Compound  System  Functional  Remark  Result
2H-MoTe2 (space group P63/mmc) doped with 1.6×10²¹ cm⁻³ fluorine occupying 6.25% of the tellurium sites  bulk layered, fixed cell of the undoped crystal (r2SCAN+rVV10), periodic neutral dopants, 3m site, SOC excluded  r²SCAN on r²SCAN+rVV10 geometries  not checked against measurements; another form is close in energy, and other methods may prefer it  calculated mean energy of the minority-spin impurity band in the gap (above the valence band edge) 0.87 eV; calculated bottom of the minority-spin impurity band in the gap (above the valence band edge) 0.40 eV; calculated top of the minority-spin impurity band in the gap (above the valence band edge) 1.41 eV; filling of the minority-spin impurity band in the gap 8 %; share on F of the minority-spin impurity band in the gap 1 %; share on F's neighbors of the minority-spin impurity band in the gap 65 %
the aqueous reaction HOCl + Ge(OH)3(GeH3) → HCl + Ge(OH)3(OGeH3)  undissociated molecules at 1 mol/L in pure water, no explicit solvent  r²SCAN-D4/SMD//B3LYP-D4  checked against only a few measurements  Gibbs energy of reaction at 25 °C -277.0 kJ/mol
Si32P4O74 model of phosphosilicate glass with one phosphorus atom per eight silicon atoms  reaction P=O + HCl → P(Cl)-OH of one molecule with one P=O bond, for one 1.45 Å P=O bond chosen for a low-energy transition state, attacked P bonded to 4 O, double-bonded O to 1 P  r²SCAN+rVV10  the glass is a bond-switching model; the highest of 2 saddles  zero-point correction to the transition-state energy (relative to the free gas and the empty glass) 0.13 eV
pristine (-111) facet of m-HfO2  surface Hf atom (bonded to 6 O, and to Br of the adsorbate; 1.3 Å below the adsorbate-free surface's top heavy atom; one of 4 alike) beside reacted SiBr4 (split into Br3Si (on Hf and O) and Br (on Hf)), surface concentration Γ = 0.76 nm⁻²  HSE06 ΔSCF on r²SCAN+rVV10 geometries  its lab check passed, but had no case like this; its calibration, in a metal, may not carry over; other products may be lower; less sure for a transition metal in a compound  core-level Hf 4f7/2 binding energy (from the vacuum level of the adsorbate-free surface, calibrated to one measured line) 21.55 eV
amorphous oxide with a metal composition of In:Ga:Zn = 1:3:6  Zn atom (bonded to 4 O; to 5 O without the defect; 3.28 Å from the defect) at an O vacancy with one H 2.3 Å away (charge -1; as H on metal; the missing O was bonded to 1 Ga and 3 Zn; the metals nearest to the vacant site are Ga at 1.5 Å, Zn at 1.7 Å, Zn at 1.7 Å, Zn at 2.6 Å and In at 3.4 Å)  r2SCAN  such values missed their lab check; a learned potential made the glass; metals trap two of the electrons, and in HSE06 such forms are almost never as stable as charge +1  quadrupole coupling C_Q of ⁶⁷Zn 46.2 MHz; field-gradient asymmetry η 0.12
organosilicate glass (SiCOH) with 25% of the bridging O atoms replaced by CH2 (Si32C16O48H32 supercell)  reaction Si-O + CH3OH → Si-OCH3 + H-O of one molecule with one Si-O bond, single typical site: bond length 1.62 Å, Si under attack with 3 O and 1 C neighbors, departing O with 2 Si neighbors and a bond angle of 133°  transition-state theory on r²SCAN+rVV10  not checked against measurements; the glass is a bond-switching model; may be several orders of magnitude too high; the highest of 2 saddles; no tunnelling or back reaction  log10 of the rate constant in s⁻¹ (once the molecule is beside the bond, 25 °C) -31.5; log10 of the rate per bond in s⁻¹ (in equilibrium with the gas at 1 bar, 25 °C) -31.5
H-terminated Si(100)-(2×1) with one H per dimer atom  reaction Si-H* + ZrI4 → Si-ZrI3* + HI (ligand exchange on a hydrogen-ended surface), computational cell spanning 1.18 nm^2  transition-state theory on rev-vdW-DF2//r²SCAN+rVV10  not checked against measurements  log10 of the rate of crossing the barrier in s⁻¹ (from the gas at 1 Torr, per free site, 100 °C) -13.5; log10 of the rate of crossing the barrier in s⁻¹ (from the gas at 1 Torr, per free site, 200 °C) -10.7; log10 of the rate of crossing the barrier in s⁻¹ (from the gas at 1 Torr, per free site, 300 °C) -8.9; log10 of the rate of crossing the barrier in s⁻¹ (from the gas at 1 Torr, per free site, 400 °C) -7.5; log10 of the rate constant of crossing the barrier in s⁻¹ (from the adsorbed state, 100 °C) -6.9; log10 of the rate constant of crossing the barrier in s⁻¹ (from the adsorbed state, 200 °C) -2.8
a Ga vacancy near the interface of HfO2 on GaN(0001)  6.1 Å into the GaN from interface 1, the Ga face, (0001), of GaN against HfO2, at a site bonded to 4 N  HSE06  one site in one model; a metastable level; not converged with the cell's size; this method missed its lab check  transition level above valence band of GaN (-2/-3) 1.71 eV; transition level below conduction band of GaN (-2/-3) 1.50 eV; transition level above valence band of amorphous HfO2 (-2/-3) 2.83 eV; transition level below conduction band of amorphous HfO2 (-2/-3) 2.73 eV
BAs (F-43m) at 3.12% Te occupancy of the As site (1.1×10²¹ Te atoms per cm³)  without spin-orbit coupling, periodic arrangement of neutral dopant atoms, undoped bulk r2SCAN cell dimensions  r2SCAN  the same calculation in HSE06 missed its lab check  calculated change in the band gap on doping (between the host-like band edges) -0.041 eV
OH-covered amorphous SiO2 (4.1 nm⁻²)  etch step (*O)2SiF2 + HF(g) → (*O)SiF3 + *OH (HF breaking the Si-O back bond), initial bond lengths at one Si site: Si–F 1.58 and 1.58 Å, Si–O 1.59 and 1.61 Å, cell area 1.45 nm²  transition-state theory on r²SCAN+rVV10  this method missed its lab check on barriers; one patch of a glass that a learned potential made; one site of one small amorphous model; the surface is metastable, as it has a lower form  log10 of the rate constant of crossing the barrier in s⁻¹ (from the adsorbed state, 25 °C) -4.4; log10 of the rate constant of crossing the barrier in s⁻¹ (from the adsorbed state, 250 °C) 2.7; log10 of the rate constant of crossing the barrier in s⁻¹ (from the adsorbed state, 600 °C) 6.5
a-Ta2O5 with OH coverage of 4.7 nm⁻²  surface Ta atom (bonded to 5 O, and to Br of the adsorbate; 1.9 Å below the adsorbate-free surface's top heavy atom) beside reacted HBr (split into Br (on Ta) and H (on O)), surface concentration Γ = 0.79 nm⁻²  PBEsol ΔSCF on r²SCAN+rVV10 geometries  its lab check passed, but had no case like this; one small patch, and a learned potential made the glass; the surface is metastable, as it has a lower form; other products may be lower; less sure for a transition metal in a compound  core-level Ta 4f7/2 binding-energy shift (relative to the substrate's own line) -0.01 eV
CCHCHCHC* → CHCHC* + CHC* on D0₂₃ ZrAl3(110) (Al-terminated)  -  RPBE//rev-vdW-DF2  -  activation barrier from the adsorbed reactant 1.39 eV